DFT results

Formula & Symmetry & Case & Functional & Remark & Result \\
\hline
LaAg$_6$Al$_6$ & C2/m & neutral aluminum-on-silver antisite (Al$_{Ag}$) (site 1 of 3), 26-atom cell & r²SCAN & - & mean outward displacement of first-shell atoms from the defect site -0.014 Å; displacement d$_{max}$ of the most displaced host atom 0.097 Å \\
Co$_8$Fe$_5$RuNi$_2$ & Fmm2 & - & PBEsol & - & average DOS within approximately ±0.4 eV of the Fermi level 1.291 states/eV per atom; degree of spin polarisation around E$_F$ -18.54 %; max. atomic spin moment m$_s$ 2.643 μB \\
Ni$_5$Ga$_2$Sb(100) slab & I4/mmm & 5.6 Å film & HSE06 & doubtful: it includes the strain energy of another functional's geometry & γ$_{surf}$ 1.49 J/m^2 \\
TaAu$_5$(100) slab & C2/m & 17.9 Å film & r²SCAN & - & average nearest-neighbor distance 2.817 Å; film thickness measured between the outermost atomic centers 15.98 Å; shortest nearest-neighbor distance 2.773 Å \\
Hf5VNb2Co4 & I4/mmm & - & SevenNet-0 (machine-learned potential) & - & Debye temperature Θ$_D$ from the average sound velocity 175.7 K \\
Ba$_3$In$_2$As$_3$P & Cm & - & SG4 & doubtful: it includes the strain energy of another functional's geometry & enthalpy of formation -0.77 eV atom⁻¹ \\
IrCu$_3$ & P6$_3$/mmc & - & r²SCAN & - & volume 12.3 Å^3/atom \\
Ni$_3$In$_4$(110) slab & C2/m & 11.6 Å film & WC & - & work function Φ 3.99 eV \\
ScAl$_2$(11$\bar{2}$0) slab & P6/mmm & 8.9 Å film & LDA & - & average DOS within approximately ±0.2 eV of the Fermi level 0.597 states/eV per atom \\
SrSeO$_4$(001) slab & Cmcm & 11.3 Å film & PBEsol & - & calculated minimum direct band gap 4.146 eV \\
TlSbO$_4$(100) slab & Cmmm & 6.9 Å film & r²SCAN & - & work function Φ 7.48 eV \\
Li$_2$MnTeO$_6$ & C2 & neutral missing lithium atom (v$_{Li}$) (6-fold site), 30-atom cell & r²SCAN+rVV10 & - & net spin magnetic moment per cell 8 μB; max. atomic spin moment m$_s$ 2.552 μB \\
MgVCo$_2$(110) slab & P4/mmm & 8.1 Å film & PBEsol & - & average DOS within approximately ±0.2 eV of the Fermi level 0.795 states/eV per atom; degree of spin polarisation around E$_F$ 7.30 %; max. atomic spin moment m$_s$ 0.190 μB \\
SnGe$_2$Si$_3$C$_2$ & Pm & - & r²SCAN & - & average DOS within approximately ±0.4 eV of the Fermi level 0.217 states/eV per atom \\
Ta$_2$AlC MAX phase(10$\bar{1}$0) slab & - & 10.6 Å film & PBEsol & - & γ$_{surf}$ 3.29 J/m^2 \\
Mg$_3$BN$_3$ & P4/mmm & silicon substituting for boron (Si$_{B}$), 1 in 8 & r²SCAN & doubtful & net spin magnetic moment per cell 0.333 μB; max. atomic spin moment m$_s$ 0.120 μB \\
Rh$_5$Cu(110) slab & P4/mmm & 3.8 Å film & HSE06 & doubtful: it includes the strain energy of another functional's geometry & γ$_{surf}$ 2.50 J/m^2 \\
Ni$_2$CuAl$_3$(110) slab & P4/mmm & 8.2 Å film & HSE03 & doubtful: it includes the strain energy of another functional's geometry & γ$_{surf}$ 1.53 J/m^2 \\
CaRhGa3 & I4mm & (100) surface, 6.3 Å film & r²SCAN & - & average DOS within approximately ±0.2 eV of the Fermi level 0.615 states/eV per atom \\
Sr8In2P & P-1 & neutral In interstitial, 33-atom cell, from the pure elements & HSE06 & doubtful: it includes the strain energy of another functional's geometry & formation enthalpy -0.56 eV \\
A15 Cr$_3$Ru & - & - & SevenNet-0 (machine-learned potential) & - & volume 12.4 Å^3/atom \\
Hf$_3$N(11$\bar{2}$0) slab & R$\bar{3}$c & 11.0 Å film & r²SCAN+SOC & - & calculated band gap E$_g$ 0.00 eV \\
MgHf$_{12}$In$_3$ & P4/mmm & neutral indium-on-hafnium antisite (In$_{Hf}$) (site 2 of 5), 32-atom cell, from the pure elements & PBEsol & - & formation enthalpy 0.04 eV \\
Lu$_2$Ge$_2$O$_7$(110) slab & C2/m & 10.7 Å film & r²SCAN+D3(BJ) & - & E$_{vac}$ − E$_{VBM}$ 7.08 eV \\